First-principles data

F-43m GaSb(100) on P42/mbc PdSe(001) by r2SCAN+rVV10 with HSE06 band edges → valence offset (film less substrate) 0.65 eV, conduction offset (film less substrate) 0.35 eV
Se substituting for As or P at the In0.5Al0.5As/InP(001) interface, 1.43 x 10^14 cm^-2 by r²SCAN → segregation energy (from the interior of InP) 0.00 eV, segregation energy (from the interior of In0.5Al0.5As) -0.11 eV, partition energy (inside In0.5Al0.5As less inside InP) 0.12 eV
Si3N4(0001) [P63/m] grown on NiSi2(111) [Fm-3m] by r2SCAN+rVV10 (remark: an idealized interface; this method failed its lab check) → inverse interface capacitance with relaxed ions 1.0 m²/F, added equivalent oxide thickness with relaxed ions 0.3 Å
Y2BiO2(101) [I4/mmm]/AlN(11-20) [P63mc] Schottky contact by r2SCAN+rVV10 with HSE06 band edges (remark: this method failed a lab check: a barrier's change between two metals on one substrate) → electron barrier 2.35 eV, hole barrier 3.29 eV
TiN(110) with a Pd(111) overlayer by r2SCAN+rVV10 → work of separation 3.69 J/m², work of adhesion (at most twice the metal's surface energy) 3.69 J/m², contact angle 17 degrees, spacing 2.06 Å
YSi contact on SiGe(110) by r2SCAN with HSE06 band edges → electron barrier 0.71 eV, hole barrier 0.33 eV
TaN(10-10) [P-6m2]/BaSiO3(001) [P212121] Schottky contact by r2SCAN+rVV10 with HSE06 band edges (remark: this method failed a lab check: a barrier's change between two metals on one substrate) → electron barrier 2.48 eV, hole barrier 3.98 eV
MgSiAs2(110) [I-42d] covered by MgGeP2(110) [I-42d] by r2SCAN+rVV10 with HSE06 band edges (remark: not checked against measurements) → valence offset (film less substrate) -0.37 eV, conduction offset (film less substrate) -0.04 eV
Nb3Sn(100) [Pm-3n] grown on La3TaO7(100) [Cmcm] by r2SCAN+rVV10 (remark: this method failed a lab check: work of separation) → work of separation 1.92 J/m²
PdSi contact on ZnTe(110) by r²SCAN → interface energy 0.76 J/m²
Sc2C(01-11) [P-3m1] grown on CdTe(100) [F-43m] by r2SCAN+rVV10 → shortest distance across 2.82 Å, interface dipole -1.32 eV
R-3m MgB9N(0001) on F-43m CdTe(111)B by r2SCAN+rVV10 with HSE06 band edges → valence offset (film less substrate) 0.08 eV, conduction offset (film less substrate) 1.14 eV
a-ZrO2/crystalline HfAlC2 interface, with 2 O/nm² at the interface by r²SCAN (remark: a learned potential made the glass; this method failed its lab check) → effective work function 3.506 eV
a-Zr0.7Ti0.3O2/4H-SiC stack by r²SCAN (remark: a learned potential made the glass) → insulator density 4.862 g/cm³, insulator's optical permittivity 4.776
TiAl2 on Si(110) by r²SCAN → interface energy 0.89 J/m²
BeTe(110) [F-43m] covered by CdSnP2(110) [I-42d] by r2SCAN+rVV10 (remark: not checked against measurements) → valence offset (film less substrate) -0.17 eV, conduction offset (film less substrate) -1.36 eV
amorphous Ga1O1.29N0.14 on GaN by dielectric-dependent PBE0 (remark: a learned potential made the glass) → calculated insulator gap 4.286 eV
PbF2(110) [Fm-3m] grown on Co3O4(110) [Fd-3m] by r2SCAN+rVV10 → work of separation 1.18 J/m², shortest distance across 1.91 Å, interface dipole -1.39 eV
Sc-terminated ScB2(11−21) with an In(101) overlayer by r2SCAN+rVV10 → work of separation 1.90 J/m², work of adhesion (at most twice the metal's surface energy) 1.03 J/m², contact angle 0 degrees, spacing 1.92 Å
ZrRu(110) [Pm-3m]/ZrS2(0001) [P-3m1] Schottky contact by r2SCAN+rVV10 with HSE06 band edges (remark: this method failed a lab check: a barrier's change between two metals on one substrate) → electron barrier 0.21 eV, hole barrier 1.46 eV
Al0.1875Ga0.8125N/In0.125Al0.625Ga0.25N heterojunction on a (0001) GaN substrate by HSE06+SOC → electron barrier from the first layer into the second 0.120 eV, calculated first layer's gap 3.572 eV, calculated second layer's gap 3.817 eV
Pt in place of Co at the interface of CoSi2(111) on Si(111), type A, 1.95×10¹⁴ per cm² by r²SCAN (remark: another sort of site lies lower; the contact is strongly strained; an idealized interface; this method failed its lab check) → segregation energy (from the interior of CoSi2) 0.49 eV
a-Hf0.9P0.1O2.05/4H-SiC stack by r2SCAN with hybrid band edges (remark: a learned potential made the glass; this method failed a lab check: barrier for electrons) → electron barrier 1.073 eV
TaSn2 contact on 4H-SiC(000-1) by r2SCAN with HSE06 band edges (remark: this method failed its lab check) → electron barrier 1.68 eV, hole barrier 1.45 eV
a-HfO2/AlSb interface by r²SCAN (remark: a learned potential made the glass; this method failed a lab check: effective work function on HfO₂) → effective work function 3.452 eV
VPd3 contact on AlGaSb2(001) by r²SCAN → interface energy -0.22 J/m²
NdSe(100) [Fm-3m] grown on HgCdTe2(001) [P-4m2] [zincblende (100)] by r2SCAN+rVV10 (remark: this method failed a lab check: work of separation) → work of separation 1.04 J/m²
Al in place of Si at the interface of Mo(110) on 4H-SiC(0001), 1.22×10¹⁴ per cm² by HSE (remark: a lone dopant may differ; an idealized interface; the same calculation in r2SCAN failed its lab check on Si and Ge) → energy relative to the main interface site (in place of Si, in the interior of 4H-SiC) 1.18 eV, energy relative to the main interface site (in place of Si, in the third atomic layer of 4H-SiC) 0.00 eV
ZrAl3 contact on c-BN(001) by r2SCAN with HSE06 band edges (remark: this method failed its lab check) → electron barrier 2.88 eV, hole barrier 2.90 eV
I4/mcm Cr5B3(101) on P21/m HfSe3(001) by r2SCAN+rVV10 with HSE06 band edges (remark: this method failed a lab check: a barrier's change between two metals on one substrate) → electron barrier -0.08 eV, hole barrier 0.91 eV
ZrSi2(001) [Cmcm] grown on BaMg2As2(10-11) [P-3m1] by r2SCAN+rVV10 (remark: this method failed a lab check: work of separation) → work of separation 0.98 J/m²
V(110) [Im-3m] grown on Ba2TiO4(10-1) [P21/c] by r2SCAN+rVV10 (remark: this method failed a lab check: work of separation) → work of separation 1.82 J/m²